Formula	Space group	Theory	PBEsol orientation-averaged coefficient of linear thermal expansion α at 300 K in the full quasiharmonic approximation [ppm/K]	Absolute ratio of negative- to positive-Grüneisen mode contributions to thermal expansion at 300 K (PBEsol) [%]
ScSbO4	Cmmm	PBEsol	4.5	14